Calculated properties

[HISS+SOC] Al1 Au6 Pd2, thin film exposing the (100) face, about 14 Å thick (on the ordered crystal's own axes), with Ag for the outermost Au: D(E) averaged from about 0.2 eV below to about 0.2 eV above E_F = 0.255 states/eV per atom
[HSE] Ir1 Sr2(110) surface (Fm3̄m), 10.1 Å film (remark: doubtful: it includes the strain energy of another functional's geometry): γ_surf = 0.62 J m-2